First-principles data

According to HSE, Ca on Ga's site next to a vacancy of Ga in wurtzite GaN (P63mc) (net spin 2 μB at charge -2 and 1 μB at charge -3) (remark: one charge is never the lowest (negative U); the pair isn't bound at some charges; such energies were too low in their lab check) has a vertical transition energy for radiative electron capture, initial charge state -2 of 0.55 eV, a vertical optical transition energy for electron ionization at q = -3 of 1.67 eV, a vertical photoluminescence energy for hole capture at charge -3 of 1.54 eV and a vertical valence-band-to-defect transition energy, initial charge -2 of 2.66 eV.

At the DD-r2SCAN level, an iron dopant on a titanium site in rutile titanium dioxide (No. 136) (net spin 5 μB at charge -1 and 4 μB at charge -2) (remark: depends on the cell's size; the host also self-traps holes; such values missed their lab check) shows a vertical photoluminescence energy for hole capture at charge -2 of 1.94 eV.

According to r²SCAN, a gallium–vacancy defect pair (Ga_{In}–V_{In}) in bixbyite indium oxide (No. 206) (on the In site with 6 O neighbours at a mean 2.19 Å and the In site with 6 O neighbours at a mean 2.19 Å, net spin 1 μB at charge -2 and 0 μB at charge -3, in a metastable form at charge -3) (remark: one charge is never the lowest (negative U); the host also self-traps holes; such energies were too low in their lab check) has a vertical photoluminescence energy for hole capture at charge -3 of 0.91 eV.

At the r²SCAN level, Tc on Zr's site in monoclinic ZrO2 (P21/c) (net spin 1 μB at charge -2 and 2 μB at charge -3) (remark: the spin is unsure; a lower electronic state was found; one charge is never the lowest (negative U); one charge would lose its carrier to a band; the host also self-traps holes; such energies were too low in their lab check) shows a vertical photoluminescence energy for hole capture at charge -3 of 2.60 eV.

According to HSE, a ruthenium dopant on a zinc site in zinc oxide (net spin 1 μB at charge +3 and 0 μB at charge +2) (remark: such energies were too low in their lab check) has a vertical transition energy for radiative electron capture, initial charge state +3 of 1.46 eV and a vertical valence-band-to-defect transition energy, initial charge +3 of 1.08 eV.

At the r²SCAN level, a copper dopant on a zinc site in zinc selenide (net spin 1 μB at charge 0 and 0 μB at charge -1) (remark: such energies were too low in their lab check) shows a vertical transition energy for radiative electron capture, initial charge state 0 of 1.24 eV, a vertical optical transition energy for electron ionization at q = -1 of 1.51 eV, a vertical photoluminescence energy for hole capture at charge -1 of 0.36 eV and a vertical valence-band-to-defect transition energy, initial charge 0 of 0.64 eV.

At the HSE level, a magnesium dopant on a germanium site in hexagonal germanium dioxide (net spin 4 μB at charge +2 and 3 μB at charge +1, in a metastable form at charge +1) (remark: it has rearranged away from the named sites; the same atoms are lower as another defect; the spin is unsure; such energies were too low in their lab check) shows a vertical transition energy for radiative electron capture, initial charge state +2 of 3.74 eV and a vertical valence-band-to-defect transition energy, initial charge +2 of 1.84 eV.

At the DD-r2SCAN level, a tellurium–oxygen defect pair (Te_{Si}–O_{i}) in silicon (net spin 1 μB at charge +1 and 0 μB at charge 0) (remark: depends on the cell's size; such values missed their lab check) shows a vertical transition energy for radiative electron capture, initial charge state +1 of 0.13 eV, a vertical optical transition energy for electron ionization at q = 0 of 0.16 eV, a vertical photoluminescence energy for hole capture at charge 0 of 0.99 eV and a vertical valence-band-to-defect transition energy, initial charge +1 of 1.02 eV.

According to HISS, a manganese dopant on a silicon site in 3C-silicon carbide (No. 216) (net spin 4 μB at charge -1 and 5 μB at charge -2) (remark: such values missed their lab check) has a vertical transition energy for radiative electron capture, initial charge state -1 of 0.10 eV, a vertical optical transition energy for electron ionization at q = -2 of 0.82 eV, a vertical photoluminescence energy for hole capture at charge -2 of 1.93 eV and a vertical valence-band-to-defect transition energy, initial charge -1 of 2.66 eV.

At the r²SCAN level, C on O's site next to a vacancy of O in monoclinic HfO2 (P21/c) (on the O site with 4 Hf neighbours at a mean 2.20 Å and the O site with 3 Hf neighbours at a mean 2.08 Å, net spin 1 μB at charge +3 and 0 μB at charge +2, in a metastable form at charge +3) (remark: it has rearranged away from the named sites; one charge is never the lowest (negative U); such energies were too low in their lab check) shows a vertical transition energy for radiative electron capture, initial charge state +3 of 2.36 eV and a vertical optical transition energy for electron ionization at q = +2 of 4.29 eV.

At the HISS level, Zn on Al's site next to a vacancy of Al in wurtzite AlN (P63mc) (net spin 2 μB at charge -2 and 1 μB at charge -3, in a metastable form at charge -3) (remark: the pair isn't bound at some charges; such values missed their lab check) shows a vertical transition energy for radiative electron capture, initial charge state -2 of 2.24 eV, a vertical optical transition energy for electron ionization at q = -3 of 4.00 eV, a vertical photoluminescence energy for hole capture at charge -3 of 2.61 eV and a vertical valence-band-to-defect transition energy, initial charge -2 of 4.37 eV.

According to HISS, a boron–nitrogen defect pair (B_{Ge}–N_{Ge}) in germanium (net spin 0 μB at charge 0 and 1 μB at charge -1) (remark: the pair isn't bound at some charges; such values missed their lab check) has a vertical transition energy for radiative electron capture, initial charge state 0 of 0.20 eV, a vertical optical transition energy for electron ionization at q = -1 of 0.39 eV, a vertical photoluminescence energy for hole capture at charge -1 of 0.67 eV and a vertical valence-band-to-defect transition energy, initial charge 0 of 0.86 eV.